An O atom (neighbours Ga at 1.84 Å (which has 4 O), Ga at 1.85 Å (4 O), In at 2.15 Å (6 O)) in amorphous InGaZnO₄ generated with a cooling rate of 3 K/ps (defect-free, melt-quenched sample 2, broadened by 1 eV, energy scale aligned to the experimental peak of ZnO) was studied in r2SCAN with half a core hole (remark: such values missed their lab check; a learned potential made the glass), where its O K-edge XANES onset energy at σ = 0.25 Mb equals 532.44 eV, its centre of gravity of the oxygen K-edge X-ray absorption spectrum over 528–548 eV equals 539.28 eV, its location of the 1st of 3 maxima in the O K-edge absorption cross-section equals 536.8 eV, its absorption peak position E_peak at the O K edge (peak 2 of 3) equals 539.2 eV and its energy of the 3rd of 3 peaks in the O K-edge XAS spectrum equals 546.8 eV. Within hybrid DFT (HSE06), interstitial Ru in zinc-blende AlP (space group F-43m) (with the pure elements as reservoirs) (remark: a lower state may be missing; a hybrid suits this metal reservoir poorly; not checked against measurements) is found to have a defect formation energy E^f for a mid-gap Fermi level of 1.59 eV, a lowest-formation-energy charge state at midgap of 1 e, an E_f(q = +2, E_F = E_VBM) of -0.35 eV, an E_f(q = +1, E_F = E_VBM) of 0.45 eV, an E_f(q = 0, E_F = E_VBM) of 1.85 eV and an E_f(q = -2, E_F = E_VBM) of 6.19 eV. Tricarbonyl(trimethylenemethane)ruthenium adsorbed on a full inhibitor layer of tris(dimethylamino)(methyl)silane (bound by SiMe(NMe2)3 + H* → SiC5H15N2* + C2H7N; 1.4 per nm²), less one molecule per cell, on a-SiO₂ with a surface OH coverage of 4.1 per nm² (in-plane cell area 1.45 nm²) was studied in transition-state theory on r2SCAN+rVV10 (remark: not checked against measurements; one patch of a glass that a learned potential made; the slab has a lower form; with estimated vibrations), where its Arrhenius activation energy for molecular desorption (250 °C) equals 0.69 eV, its log10 of the frequency factor for molecular desorption in s⁻¹ at 250 °C equals 17.6, its log10 of the rate coefficient for molecular desorption in s⁻¹ at 150 °C equals 9.3, its log10 of the rate coefficient for molecular desorption in s⁻¹ at 250 °C equals 10.9 and its log10 of the rate coefficient for molecular desorption in s⁻¹ at 350 °C equals 12.0. Within hybrid DFT (HSE06), the Ga(Hf) defect in ordered Hf₀.₅Zr₀.₅O₂ (space group Pc, #7) (total magnetic moment 2 μB for q = +1 and 1 μB for q = 0, metastable configuration at q = 0) (remark: the same atoms are lower as another defect; from an extrapolated curve; such values missed their lab check) is found to have a ΔE_rel at q = +1, initial geometry q = 0 of 1.16 eV and a Huang-Rhys parameter for charge state +1, from the relaxed geometry of charge state 0 of 36.